DFT results

Calculations on HfCoPdAl [F-43m] with r2SCAN meta-GGA yield a nearest-neighbour Co–Al distance of 2.70 Å, a nearest-neighbour Hf–Co distance of 2.70 Å and a nearest-neighbour Hf–Pd distance of 2.70 Å.

Calculations on Mn2Ni9Al [P4/mmm] with r2SCAN meta-GGA yield a partial DOS of Mn 3d states at EF per eV and Mn atom of 0.26, a partial DOS of Ni 3d states at EF per eV and Ni atom of 0.49 and a partial DOS of Al 3p states at EF per eV and Al atom of 0.23.

With r2SCAN meta-GGA, we obtain for YFe₆Sn₆ [Immm, #71] a number of electrons in occupied 4d states per Y atom of 2.5, an occupied Y 4d band center relative to the Fermi level of -2.86 eV, a number of electrons in occupied 3d states per Fe atom of 6.8, an occupied Fe 3d band center relative to the Fermi level of -2.88 eV, a number of electrons in occupied 5s states per Sn atom of 1.4 and an occupied Sn 5s band center relative to the Fermi level of -8.08 eV.

Calculations on CsGa₂P₅O₁₆ [Pc, #7] with r2SCAN meta-GGA yield a bulk modulus of 61 GPa.

With r2SCAN meta-GGA, we obtain for CuSbTe [P213] a plasma energy ħω_p of 2.59 eV, an RMS Fermi velocity of 3.32 ×10⁵ m/s and an electrical resistivity times electron MFP of 25.9 ×10⁻¹⁶ Ω m².

Calculations on La₃SnSb₂ [Immm, #71] with r2SCAN+rVV10 yield a N(EF) including spin-orbit coupling of 0.54 per eV per atom.

Calculations on VPd₆Bi [P4/mmm, #123] with r2SCAN meta-GGA yield a mean atoms-in-molecules (AIM) charge on V of 1.27 e, a mean atoms-in-molecules (AIM) charge on Pd of -0.32 e and a mean atoms-in-molecules (AIM) charge on Bi of 0.65 e.

With r2SCAN meta-GGA, we obtain for Sr₂MgAu₂ [C2/m, #12] a shear modulus of 13.9 GPa, an E of 36.9 GPa, a Poisson's coefficient ν of 0.33, a theoretical density of 6.98 g/cm³, a bulk modulus (K) of 31.7 GPa and a universal anisotropic index of 3.4.

Calculations on Sr₃Fe₂ZrO₉ [P-3m1, #164] with r2SCAN+U yield a shear modulus of 94.0 GPa, an E of 236 GPa, a Poisson's coefficient ν of 0.25, a theoretical density of 5.50 g/cm³, a bulk modulus (K) of 160 GPa and a universal anisotropic index of 0.01.

With r2SCAN+U, we obtain for BiNiO(AsO₄) [P-1, #2] a magnetic moment per atom of 0.0 μ_B/atom.

Calculations on GaCrF₄ [C2/c, #15] with r2SCAN+U yield a Pugh ratio (K/G) of 1.40, a longitudinal elastic wave velocity (vl) of 4.34 km/s, a shear wave velocity of 2.63 km/s, an average speed of sound of 2.91 km/s, a characteristic Debye temperature Θ of 364 K and a κ_min of 0.95 W/m-K.

With r2SCAN+rVV10, we obtain for KLiPa₂Se₅ [I4/mcm, #140] a formation enthalpy of -1.6 eV/atom.

With r2SCAN+rVV10, we obtain for V₄SiTe₄ [Pbam, #55] a shortest Si–Si distance of 2.29 Å, a nearest-neighbour V–Si distance of 2.45 Å and a nearest-neighbour V–Te distance of 2.68 Å.

Calculations on CaMg₂Al₆O₁₂ [P-6, #174] with r2SCAN meta-GGA yield a V/N of 9 Å³ per atom.

Calculations on Mg₅Ir₆Si [Immm, #71] with r2SCAN meta-GGA yield a mean atoms-in-molecules (AIM) charge on Mg of 1.62 e, a mean atoms-in-molecules (AIM) charge on Ir of -1.54 e and a mean atoms-in-molecules (AIM) charge on Si of 1.14 e.

With HSE06 hybrid DFT, we obtain for Sr₅Si₃F [I4/mcm, #140] a calculated Eg of 0.0 eV.

With r2SCAN+rVV10, we obtain for C18H28MnN6O2S2 [P-1] an E(VB) − E(VB−1) in the spin channel of the valence-band maximum of 0.74 eV and an absolute energy difference between the majority- and minority-spin VBMs of 1.19 eV.

With r2SCAN meta-GGA, we obtain for LiPdIO₆ [P-31c, #163] a formation enthalpy of -0.7 eV/atom.

Calculations on C₁₈H₁₀Cl₂N₂O₄ [P2₁/c, #14] with r2SCAN+rVV10 shifted to the HSE06 gap yield a calculated offset of the absorption onset above the band gap of 0.18 eV, a photon energy hν at the 10 per micron onset of direct absorption of 2.57 eV, a direct contribution to the absorption coefficient at 589 nm of 1.5 per μm and an ideal solar cell efficiency for a 0.5 μm thick absorber with direct absorption only of 19.5 %.

Calculations on ZrGe₂F₈ [C2/m, #12] with r2SCAN+rVV10 (remark: elastically unstable) yield a theoretical density of 3.90 g/cm³.

Calculations on C₁₄H₁₀N₂O₉Re₂ [P-1, #2] with r2SCAN+rVV10 yield a number of electrons in occupied 2p states per C atom of 2.4, a VBM-referenced center of mass of the occupied C 2p partial DOS of -5.57 eV, a number of electrons in occupied 2p states per O atom of 4.4 and a VBM-referenced center of mass of the occupied O 2p partial DOS of -6.28 eV.

With r2SCAN meta-GGA, we obtain for TaMn₄Ru [F-43m, #216] a formation enthalpy of 0.0 eV/atom.

With r2SCAN+rVV10, we obtain for NaCd₂InTe₄ [I-42m, #121] an average Bader volume of Na of 10.6 Å³, an average Bader volume of Cd of 25.2 Å³, an average Bader volume of In of 24.6 Å³ and an average Bader volume of Te of 50.5 Å³.

With r2SCAN meta-GGA, we obtain for Ca4Ag3Al [Pmm2] a bulk modulus of 36 GPa.